Simulation summary

According to PBEsol, the (001) surface of Au2Ag (I4/mmm) (18.4 Å film) has a D(E) averaged from about 0.2 eV below to about 0.2 eV above E_F of 0.294 states/eV per atom. According to LDA, a (10-10)-oriented surface of Sc4Au3Ge (R-3m) (thickness t = 6.8 Å) has an E_vac − E_F of 3.32 eV. At the PBEsol level, W6Nb3Mo3Pt4 (Fmm2) shows a calculated E_g of 0.00 eV. According to PBEsol, a (010)-oriented surface of barium azide (BaN6) (P21/m) (thickness t = 6.5 Å) has a surface energy σ of 0.32 J/m².